DFT results

AlInP2 [P-4m2], magnesium substituting for indium / r2SCAN with HSE06 band edges / number of unpaired spins in charge state 0: 1 / number of unpaired spins in charge state -1: 0.00
BaGa2Si2O8 [C2/c], Ga on Si's site, site 8f at 0.14 0.07 0.9 / r2SCAN with HSE06 band edges / number of unpaired spins in charge state +2: 1 / number of unpaired spins in charge state +1: 0.00 / number of unpaired spins in charge state 0: 1 / number of unpaired spins in charge state -1: 0.00
Mg2Cd2Te3Se [C2], Cd vacancy / r2SCAN+rVV10 with HSE06 band edges (remark: further charges may be stable) / number of unpaired spins in charge state +2: 0.00 / number of unpaired spins in charge state -1: 1 / number of unpaired spins in charge state -2: 0.00
beta-silver vanadium trioxide [Cm], interstitial hydrogen atom / r2SCAN with HSE06 band edges / number of unpaired spins in charge state +1: 0.00 / number of unpaired spins in charge state 0: 1
C20H10BF2N3S4 [P-1], missing nitrogen atom, 2i site at (0.26, 0.86, 0.28) / r2SCAN+rVV10 with HSE06 band edges / number of unpaired spins in charge state 0: 1 / number of unpaired spins in charge state -1: 0.00
beta-mercuric sulfide, sulfur antisite on the mercury site / r2SCAN+rVV10 with HSE06 band edges (remark: further charges may be stable) / number of unpaired spins in charge state +2: 0.00 / number of unpaired spins in charge state +1: 1 / number of unpaired spins in charge state 0: 0.00
Mg3Se2S [Cc], lithium substituting for magnesium, 4a site at (0.02, 0.42, 0.01) / r2SCAN+rVV10 with HSE06 band edges (remark: further charges may be stable) / number of unpaired spins in charge state 0: 1 / number of unpaired spins in charge state -1: 0.00
SnCuLa3Se7 [P63], aluminum substituting for tin / r2SCAN+rVV10 with HSE06 band edges (remark: further charges may be stable) / number of unpaired spins in charge state 0: 1 / number of unpaired spins in charge state -1: 0.00
caesium nitrite [P3121], potassium substituting for cesium / r2SCAN with HSE06 band edges / number of unpaired spins in charge state +1: 1 / number of unpaired spins in charge state 0: 0.00
Zn2YLaAs2O2 [P4mm], missing oxygen atom / r2SCAN with HSE06 band edges (remark: further charges may be stable) / number of unpaired spins in charge state +2: 0.00 / number of unpaired spins in charge state +1: 1 / number of unpaired spins in charge state 0: 0.00
Zn2MgTe3 [Cc], tellurium antisite on the zinc site, 4a site at (0.0, 0.25, 0.5) / r2SCAN+rVV10 with HSE06 band edges / number of unpaired spins in charge state +2: 0.00 / number of unpaired spins in charge state +1: 1 / number of unpaired spins in charge state 0: 0.00 / number of unpaired spins in charge state -1: 1 / number of unpaired spins in charge state -2: 0.00
MgCaBaSbP [Cmc21], lithium substituting for calcium / r2SCAN+rVV10 with HSE06 band edges (remark: further charges may be stable) / number of unpaired spins in charge state 0: 1 / number of unpaired spins in charge state -1: 0.00